First-principles data

At the r2SCAN on r2SCAN+rVV10 geometries level, a surface Ir atom (bonded to 9 Ir, and to O of the adsorbate; 1.2 Å below the adsorbate-free surface's top heavy atom; one of 2 alike) beside reacted EtCOOH (split into C3H5O (on Ir and O) and OH (on Ir)) on Ir(111) with a quarter monolayer of O adsorbed at fcc hollows in a (2×2) pattern (adsorbed at a surface density of 0.98 × 10¹⁴ per cm²) (remark: other products may be lower) shows an atoms-in-molecules (AIM) charge on Ir in the ground state of 0.28 e, an atoms-in-molecules (AIM) charge on Ir with the core vacancy present and its charge counted of 0.10 e and an initial-state Ir 4f7/2 CLS range over like atoms (max − min) of 0.09 eV.